Computed values

Formula	Case	Functional	Remark	Quadrupole coupling C_Q of ²H [MHz]	Field-gradient asymmetry η
underdense amorphous InGaZnO4 of density 4.75 g/cm³	H atom (neighbours Ga at 1.62 Å (which has 3 O), Zn at 1.92 Å (4 O); nearest O at 2.48 and 2.65 Å) at an O vacancy holding two H (charge +2; as one H on metal and a hydroxyl; the missing O was bonded to 2 In, 1 Ga and 1 Zn; nearest metals Zn at 2.0 Å, Ga at 2.1 Å, In at 2.6 Å, In at 2.7 Å and Ga at 3.3 Å)	LAK on r2SCAN geometries	such values missed their lab check, which had only other elements; a learned potential made the glass	0.074	0.17